Crystal, Space group, System, Theory, Substitutional energy [eV]
Al2CV3, P4132, "C-site B, 1 in 4", hybrid DFT (HSE06), 0.42